Calculated properties

With BEEF-vdW, we obtain for neutral antisite cobalt on the tin sublattice in SnCoLa5 [P4/mmm] (28-atom cell, from the pure elements) (remark: doubtful: it includes the strain energy of another functional's geometry) a formation energy of 2.98 eV.
Calculations on H substituting for O (next to 1 Hf and 2 Zr) in HfZr2TiO8 [C2/m] (1 in 24) with r2SCAN+D3(BJ)-ATM (remark: doubtful: it includes the strain energy of another functional's geometry) yield a substitution energy of 5.56 eV.
Calculations on the SnCu2Sc2(1 0 0) surface [P4/mbm] (7.1 Å film) with HSE yield a work function of 3.49 eV.
Calculations on molybdenum hemicarbide [I4/mcm] with GGA-PBEsol yield a density of states within about 0.4 eV of the Fermi level of 0.613 states/eV per atom.
Calculations on the YMg4Ca5(1 1 0) surface [P4/mmm] (8.2 Å film) with r²SCAN yield a work function of 3.06 eV.
With GGA-PBEsol, we obtain for a neutral Sc vacancy in MgScAlO4 [Imma] (28-atom cell) a net spin moment of the cell of 3 μB and a largest spin moment on one atom of 0.387 μB.
Calculations on a tellurium-for-sulfur substitution (site 1 of 3) in ordered ZnS0.5Se0.5 [Pmm2] (1 in 6) with HSE yield a theoretical widest gap near the Fermi level of 2.588 eV and a theoretical gap between filled and empty levels of 2.588 eV.
With r²SCAN, we obtain for the Zn2AgPd6(0 0 1) surface [Fmmm] (12.0 Å film) a mean distance to the nearest neighbour of 2.651 Å, a distance between the film's outermost nuclei of 10.29 Å and a shortest distance between two atoms of 2.645 Å.
With GGA-PBEsol, we obtain for NbMoSiGe3 [Amm2] a density of states within about 0.4 eV of the Fermi level of 0.319 states/eV per atom.
Calculations on the neutral chromium vacancy in Cr4Mo [I4/m] (25-atom cell) with HSE (remark: doubtful: the average over energy may be far from the value at the Fermi level itself, and can even change the other way) yield a density of states within about 0.4 eV of the Fermi level of 0.521 states/eV per atom.
Calculations on a two-dimensional (2D) nanosheet of ScGeBiTe4 [R3m] (1 layer) with r2SCAN+rVV10 yield a theoretical smallest direct gap of 1.047 eV.
With vdW-DF-C09, we obtain for the (110) surface of RbKMnF6 [F-43m] (8.8 Å film) an ionization energy of 6.69 eV.